## dissociative ionization of gaseous Ga(NCO)3 to Ga(NCO)2⁺ + NCO + 2e⁻ by electron impact
B2GP-PLYP-D3(BJ)//ωB97X-D3(BJ) results
remark: not checked against measurements
0 K thermochemical limit for the reaction: 12.34 eV

## gas-phase DEA reaction e⁻ + CaO → Ca + O⁻
CCSD(T)//ωB97X-D3(BJ) results
remark: not checked against measurements
0 K thermochemical limit for the reaction: 2.55 eV

## dissociative electron ionisation of an isolated AlH2(OH2) molecule into AlH(OH2)⁺, atomic hydrogen and 2 outgoing electrons
ωB97M-V//ωB97X-D3(BJ) results
remark: not checked against measurements
0 K thermochemical limit for the reaction: 9.02 eV

## gas-phase dissociative electron attachment e⁻ + BMeF2 → BF2 + CH3⁻
CCSD(T)//ωB97X-D3(BJ) results
remark: not checked against measurements
0 K thermochemical limit for the reaction: 4.61 eV

## the gas-phase dissociative ionization e⁻ + SnS2 → SnS + S⁺ + 2 e⁻
B2GP-PLYP-D3(BJ)//ωB97X-D3(BJ) results
remark: not checked against measurements
0 K thermochemical limit for the reaction: 12.56 eV

## dissociative electron attachment to gas-phase SeOBr2 yielding SeBr2⁻ + O
B2GP-PLYP-D3(BJ)//ωB97X-D3(BJ) results
remark: not checked against measurements
0 K thermochemical limit for the reaction: 1.03 eV

## gas-phase dissociative ionization e⁻ + SiCpMe → SiCp⁺ + CH3 + 2 e⁻
B2GP-PLYP-D3(BJ)//ωB97X-D3(BJ) results
remark: not checked against measurements
0 K thermochemical limit for the reaction: 7.84 eV

## gas-phase dissociative ionization e⁻ + BMe2Br → BMeBr + CH3⁺ + 2 e⁻
PBE0-D3(BJ)//ωB97X-D3(BJ) results
remark: not checked against measurements
0 K thermochemical limit for the reaction: 14.35 eV